First-principles data

formula & space group & system & functional & remark & surface energy [J/m²] \\
\hline
magnesium nickel phosphide (MgNiP) & P4/nmm & (100) surface, 5.6 Å thick film & r2SCAN+rVV10 & - & 1.38 \\
NbV2Ga2 intermetallic & C2/m & (001) surface, 14.5 Å thick film & PET-OMat-S (machine-learned potential) & - & 2.24 \\
TaPd5Al4 intermetallic & P4/mmm & (101) surface, 11.6 Å thick film & HSE12s & doubtful: it includes the strain energy of another functional's geometry & 1.95 \\
Pd5Ni & R32 & (10-10) surface, 4.0 Å film & DFT-PBEsol & - & 1.97 \\
B20 PtAl & - & (001) surface, 9.7 Å thick film & DFT-r2SCAN & - & 1.55 \\
In2Ga3As2Sb3 & Imm2 & (100) surface, 6.5 Å film & DFT-HSE06 & doubtful: it includes the strain energy of another functional's geometry & 0.54 \\
Ti4Ga5Sn intermetallic & P4/m & (110) surface, 17.9 Å thick film & DFT-r2SCAN & - & 1.96 \\
NbAuAl & I4mm & (110) surface, 8.4 Å film & WC & doubtful: it includes the strain energy of another functional's geometry & 1.67 \\
L21 NbNi2Sn & - & (110) surface, 13.0 Å thick film & r2SCAN+rVV10 & - & 1.71 \\
Tl2MnCl2Br4 & I4/mmm & (101) surface, 5.7 Å thick film & DFT-r2SCAN & - & 0.08 \\
Mg6PtAg2 intermetallic & P-3m1 & (10-10) surface, 12.2 Å thick film & DFT-r2SCAN & - & 0.95 \\
CoNi5 intermetallic & P4/mmm & (101) surface, 9.5 Å thick film & DFT-PBEsol & - & 2.72 \\
Al4N2PAs & P3m1 & (11-20) surface, 7.0 Å thick film & DFT-r2SCAN & - & 0.35 \\
hafnium zirconium titanium nitride (Hf2ZrTiN4) & R-3m & (11-20) surface, 4.7 Å thick film & rev-vdW-DF2 & doubtful: it includes the strain energy of another functional's geometry & 3.15 \\
ThCr2Si2-type BaRu2As2 & - & (101) surface, 11.8 Å thick film & DFT-PBEsol & - & 1.43 \\
Cd4ZnSeTe4 & Cm & (010) surface, 8.9 Å thick film & DFT-PBEsol & - & 0.27 \\
NiAu5Cu6 intermetallic & Cmmm & (010) surface, 11.7 Å thick film & r2SCAN+rVV10 & doubtful: it includes the strain energy of another functional's geometry & 1.60 \\
ScAg8 intermetallic & I4/mmm & (110) surface, 6.1 Å thick film & PET-OMat-S (machine-learned potential) & - & 0.75 \\
ZrAg2In intermetallic & P4mm & (110) surface, 6.8 Å thick film & DFT-HSE06 & doubtful: it includes the strain energy of another functional's geometry & 1.12 \\
YOs2Si2 & I4/mmm & (100) surface, 4.1 Å film & DFT-HSE06 & doubtful: it includes the strain energy of another functional's geometry & 2.65 \\
europium aluminum germanide (EuAl2Ge2) & P-3m1 & (11-20) surface, 8.4 Å thick film & DFT-r2SCAN & - & 0.91 \\
Mg2ZrIr3 intermetallic & Cmmm & (010) surface, 20.1 Å thick film & DFT-HSE06 & doubtful: it includes the strain energy of another functional's geometry & 2.42 \\
TiNb2Mo3 intermetallic & Amm2 & (010) surface, 11.4 Å thick film & DFT-HSE06 & doubtful: it includes the strain energy of another functional's geometry & 2.66 \\
FeAl intermetallic & Imma & (001) surface, 12.3 Å thick film & DFT-HSE06 & doubtful: it includes the strain energy of another functional's geometry & 1.26 \\